First-principles data

With r²SCAN molecular dynamics, we obtain for the recoil ejection of Cu from the surface of initially bare Cu(111), then modified (added H: 6.1 per nm²) (kick along the outward normal to the Cu atom, which has 9 Cu-Cu and 2 Cu-H bonds to the surface and lies 0.94 Å below the highest atom, 0.66 nm² cell at 0 K) (remark: this method missed its lab check on differences between elements' cohesive energies; may be off, as the trajectory didn't conserve energy well; it probably has to squeeze past another atom; from the kinematics of one elastic head-on hit from behind, so not a sputtering threshold) a binary-collision lower limit on the He ion energy needed for the threshold recoil of 23.3 eV, a binary-collision lower limit on the Ne ion energy needed for the threshold recoil of 7.09 eV, a binary-collision lower limit on the Ar ion energy needed for the threshold recoil of 5.47 eV, a binary-collision lower limit on the Kr ion energy needed for the threshold recoil of 5.28 eV, a binary-collision lower limit on the Xe ion energy needed for the threshold recoil of 5.90 eV and a lowest primary electron energy able to impart the threshold recoil of 133 keV.

With HSE06-D3(BJ)//r²SCAN+rVV10, we obtain for the etch step (*Si)(*SiH)2Si• + CHF3(g) → (*Si)(*SiH)2SiF + CHF2(g) (the dangling bond taking F from CHF3) on Si(110) with a monolayer of H (one on each outermost Si atom) (1.25 nm² cell) (remark: this method missed its lab check on barriers; semilocal DFT tends to lower or remove radicals' barriers) an activation barrier relative to the adsorbed reactants of 1.44 eV, a transition state energy E$_{TS}$ referenced to the free reactants of 1.27 eV, a reverse activation energy relative to the adsorbed products of 1.60 eV and an overall activation energy (maximum energy rise from any state to any later state, desorption included) of 1.44 eV.

Calculations on wz-ZnO with Ce and compensating vacancies on 4.17% and 4.17% of the cation lattice sites, respectively (stress-free, one quasi-random Zn44Ce2O48 cell, uniform polarization reversal through the layered hexagonal structure) with HSE06 on r²SCAN+rVV10 geometries (remark: includes an atom's hop to another site) yield a calculated E$_{gap}$ (at the transition state) of 2.79 eV.

Calculations on the reaction Ge-Ge + H2S → Ge-SH + H-Ge of one molecule with one Ge-Ge bond in amorphous GeSe (at one 2.5 Å bond picked for a low product and as typical, with the attacked Ge bonded to 3 Se and 1 Ge, and the leaving Ge to 4 Ge at angles of 82°, 107° and 112° to the bond) with PBE0-D3(BJ) on r²SCAN+rVV10 geometries (remark: barely checked against measurements; a learned potential made the glass; probably about 0.2 eV too low, to judge by coupled cluster on molecules) yield a transition state energy E$_{TS}$ (referenced to the free gas and pristine glass) of 1.63 eV and a reaction barrier measured from the molecule's most stable state beside the bond of 0.82 eV.

Calculations on bulk rock salt (Fm-3m) GaN with one-shot HSE06 on r²SCAN+rVV10 orbitals and geometries (remark: not checked against measurements) yield a total energy with respect to the bulk wurtzite structure (space group P63mc) of 971.7 meV per cation.

With HSE, we obtain for a substitutional Ni atom in diamond-cubic Ge (in its lowest form at each charge) (remark: the spin is unsure) a trap level E$_t$ − E$_v$ (0/-) of 0.14 eV, a linear pressure coefficient of ε(0/-1) − E$_{VBM}$ of 2 meV/GPa and a pressure coefficient of the energy separation from the (0/-1) level up to the CBM of 49 meV/GPa. As measured, Ge (Fd-3m) has a defect level above the valence band of 0.22 eV (for Ni, first acceptor level).

With r²SCAN, we obtain for the complex formed by a N-on-O substitution and a Ti-on-Hf substitution in hafnon (HfO$_4$Si) (in its lowest form at each charge) (remark: not checked against measurements) a trap level E$_t$ − E$_v$ (0/-) of 1.47 eV, a linear pressure coefficient of ε(0/-1) − E$_{VBM}$ of 11 meV/GPa and a pressure coefficient of the energy separation from the (0/-1) level up to the CBM of 14 meV/GPa.

With r²SCAN, we obtain for a P-on-O substitution in β-Ga$_2$O$_3$ (on the O site with 4 Ga neighbours at a mean 2.01 Å, net spin 1 μB at charge +4 and 0 μB at charge +3) (remark: it has rearranged away from the named sites; one charge is never the lowest (negative U); the same atoms are lower as another defect; an unsure charge correction) a mass-weighted atomic displacement between the relaxed +4 and +3 charge states of 7.28 amu^½ Å and a max. atomic displacement, +4/+3 of 0.78 angstrom.

Calculations on Mo(C$_6$H$_6$)(CO)$_3$ adsorbed on Mo(110) already carrying 11.4 H adatoms per square nanometre (1.75 nm² cell) with optB88-vdW//rev-vdW-DF2 (remark: the same calculation in rev-vdW-DF2 missed its lab check on clean surfaces; it may split as it lands) yield a change in E$_{ads}$ with respect to the pristine surface (positive = less strongly bound) of 0.83 eV.

Calculations on the aqueous cleavage of the Sn-O bond of Sn(CH3)(OH)2-OSn(OH)2CH3 (a cluster model of a tin-oxo resist) by acetic acid (3 further explicit waters, etchant at 1 mol/L, a path on which the metal first binds the new group) with LC-ωPBE-D3(BJ)/SMD//B3LYP-D4 (remark: this method missed its lab check; rough, as its top isn't a saddle; the metal has fewer neighbors than in many solids, so may react far more easily than its film; the metal may hold too few waters; ωB97M-V's barriers on metals are below measured ones; forms with a further bridge, which can be much lower, were left out) yield a Gibbs energy of activation at 25 °C taken as the largest increase from the reactants or any preceding minimum of 34.6 kJ/mol and a log10 of the Eyring rate constant per bond (s⁻¹) at 25 °C and 1 M etchant of 6.7.

Calculations on the reaction O-H* + Ti(OiPr)4 → O-Ti(OiPr)3* + iPrOH (first ligand exchange) on m-HfO$_2$($\bar{1}$11) carrying 2.3 terminal OH/nm², 2.3 bridging OH/nm² and 2.3 H$_2$O/nm² (1.31 nm² cell) with transition-state theory on ωB97M-V//r²SCAN+rVV10 (remark: r2SCAN+rVV10 missed its lab check on barriers; a higher saddle may lie on the way) yield a log k (base 10, s⁻¹) referenced to the adsorbed state, T = 100 °C of 3.8, a log k (base 10, s⁻¹) referenced to the adsorbed state, T = 200 °C of 5.7, a log k (base 10, s⁻¹) referenced to the adsorbed state, T = 300 °C of 7.0 and a log k (base 10, s⁻¹) referenced to the adsorbed state, T = 400 °C of 7.9.

Calculations on an O atom (bonded to 1 In and 3 Zn; 2.98 Å from the defect) at interstitial H (charge -1; as H on metal; nearest metals Zn at 1.6 Å, In at 2.0 Å, Zn at 2.7 Å, Zn at 2.8 Å and Zn at 3.1 Å) in amorphous indium gallium zinc oxide with an atomic ratio of In:Ga:Zn = 4:2:3 with LAK on r²SCAN geometries (remark: such values missed their lab check; a learned potential made the glass; usually not the lowest form at this charge; includes a lasting rearrangement of the glass) yield a ¹⁷O quadrupole coupling C_Q (eQV_zz/h) of -2.12 MHz.

With r²SCAN on r²SCAN+rVV10 geometries, we obtain for the reaction W-O + H2O → W-OH + H-O of one molecule with one W-O bond in amorphous WO3 (mean over 3 typical bonds) (remark: barely checked against measurements; a learned potential made the glass; its cells are open ones, with large voids; probably about 0.2 eV too low, to judge by coupled cluster on molecules; the search is unsure in glasses with a metal; at some sites the attacked bond doesn't fully break; at some sites a higher saddle may lie on the way) a transition state energy E$_{TS}$ (referenced to the free gas and pristine glass) of 0.57 eV.

With GGA-PBEsol, we obtain for O diffusion along the coincidence interface of Ir(111) with O-terminated α-quartz SiO2(0001) (matched at 13:4 surface cells, rotated by 13.9°, SiO2 strained by -0.4% and -0.4%) (remark: the same calculation in r2SCAN missed its lab check; an idealized interface; metastable, as the host can rebuild around the defect) a ΔE(O_i) relative to the most stable O state there of 0.00 eV.

Calculations on one N2 molecule in MgSiO$_3$ with an amorphous structure (at one cell's bottleneck, centred 1.22 Å from the nearest atom of the undisturbed glass, closest contact N to Mg 2.15 Å, at the transition state) with r²SCAN+rVV10 (remark: a learned potential made the glass; bonds of the glass change; counted from a lower form of the glass) yield an ω$_{harm}$ of the guest (highest mode, fixed host) of 2380 cm-1, a harmonic vibrational frequency of the guest's 2nd highest mode with the glass atoms frozen of 430 cm-1, a harmonic vibrational frequency of the guest's 3rd highest mode with the glass atoms frozen of 390 cm-1, a harmonic vibrational frequency of the guest's 4th highest mode with the glass atoms frozen of 360 cm-1 and a harmonic vibrational frequency of the guest's 5th highest mode with the glass atoms frozen of 260 cm-1.

Calculations on randomly placed Pd atoms on W sites in W (Im$\bar{3}$m) (12.0 per 100 lattice sites) with GGA-PBEsol yield a d$_{min}$(Pd–Pd) of 2.72 angstrom, a d$_{min}$(Pd–W) of 2.65 angstrom and a d$_{min}$(W–W) of 2.60 angstrom.